Computed values

Ir(100) surface carrying 13.6 adsorbed nitrogen atoms per nm², with no termination before adsorption, reaction 1/2 N2(g) → N(surface), in-plane supercell area: 1.18 nm2 by rev-vdW-DF2//r²SCAN+rVV10 (remark: r2SCAN+rVV10 missed its lab check; a rebuilt layer, which a real surface needn't reach) → mean reaction energy (from zero up to this coverage) 0.37 eV, mean reaction energy (from 10.2 per nm² up to this coverage) 1.12 eV
initially bare In0.5Ga0.5As(110), after adsorbing 12.3 Cl per nm², reaction Cl(g) → Cl(surface), 1.46 nm² cell by RPBE//r²SCAN+rVV10 (remark: r2SCAN+rVV10 missed its lab check on metals; a rebuilt layer, which a real surface needn't reach; the alloy is an ordered stand-in) → mean reaction energy (from zero up to this coverage) -2.59 eV
HfN (100) surface, bare before adsorption, with 2.5 × 10¹⁴ F atoms/cm² adsorbed, reaction F(g) → F(surface), in-plane supercell area: 0.81 nm2 by rev-vdW-DF2//r²SCAN+rVV10 (remark: not checked against measurements) → mean reaction energy (from zero up to this coverage) -6.32 eV
initially bare bixbyite Y2O3(111), after replacing 9.3 O per nm² by S, reaction O(surface) + H2S(g) → S(surface) + H2O(g), 1.94 nm² cell by (RPA+rSE)@PBEsol//r²SCAN+rVV10 (remark: not checked against measurements; a rebuilt layer, which a real surface needn't reach; rSE may overbind here) → mean reaction energy (from zero up to this coverage) 0.38 eV